Calculated properties

Compound & Method & Work of separation per unit area [J/m²] & Minimum distance across the interface d$_{min}$ [Å] & Interface dipole potential [eV] \\
\hline
Pnnm CaCl2(100) on R3m InSe(0001) & r2SCAN+rVV10 & 0.11 & 3.50 & 0.12 \\
rhombohedral KErTe$_{2}$ (10$\bar{1}$4) on an orthorhombic OsSb$_{2}$ (110) substrate & r2SCAN+rVV10 & 0.53 & 2.93 & -0.51 \\